Task: estimate the OFR2 result for a neutral molybdenum vacancy defect (VMo) in ZrWMo2S8 (P-6m2) (36-atom cell).
Answer: density of electronic states g(E) within roughly 0.4 eV on either side of the Fermi level 0.179 states/eV per atom

Q: What does DFT (LDA) give for hafnium silicon telluride (HfSiTe) (P4/nmm)?
A: The density of electronic states g(E) within roughly 0.4 eV on either side of the Fermi level is 0.209 states/eV per atom.

Task: estimate the AM05 result for a mercury dopant on an indium site (HgIn) in BaAuZnIn (R3m) (1 in 8).
Answer: density of electronic states g(E) within roughly 0.4 eV on either side of the Fermi level 0.644 states/eV per atom

Q: What does r²SCAN+SOC give for Ti11SbAl4C8 (Aem2) (far pair)?
A: The density of electronic states g(E) within roughly 0.4 eV on either side of the Fermi level is 0.332 states/eV per atom.